Computed values

[r²SCAN] InGaZnO4 in a low-density amorphous state at 5.53 g/cm³, O atom (bonded to 3 In and 1 Zn; to 2 In and 1 Zn without the defect; 3.01 Å from the defect) at an O vacancy holding two H (charge 0; as two H on metals; the missing O was bonded to 1 In, 1 Ga and 1 Zn; nearest metals Zn at 2.6 Å, In at 2.6 Å, Ga at 2.7 Å, Zn at 2.9 Å and Zn at 3.2 Å) (remark: such values missed their lab check; a learned potential made the glass): C_Q(¹⁷O) = -3.29 MHz, electric field gradient asymmetry parameter = 0.69
[r2SCAN+rVV10] a-SiO2 with a surface OH coverage of 4.1 per nm², reaction [C4H12NSi]* + Ru(dmbd)(CO)3 → [C4H12NSi]Ru(dmbd)(CO)2* + CO (Ru(dmbd)(CO)3 = tricarbonyl(2,3-dimethylbutadiene)ruthenium) at a full inhibitor layer of bis(dimethylamino)dimethylsilane (bound by SiMe2(NMe2)2 + H* → SiC4H12N* + C2H7N; 2.1 per nm²), lateral cell area: 1.45 nm² (remark: not checked against measurements; one patch of a glass that a learned potential made; the slab has a lower form): reaction energy from the separated reactants to the adsorbed products = 0.52 eV, net reaction energy with reactants and products at infinite separation = 0.69 eV